We ran PET-MAD-S 1.6 (machine-learned potential) on RbTlIn2I2Cl2 in P2/m (remark: doubtful: the cell and its end members may not have kept one structure) and found that its mixing enthalpy with respect to P2/m RbTlIn2I4 and P2/m RbTlIn2Cl4 is 50.58 meV per atom.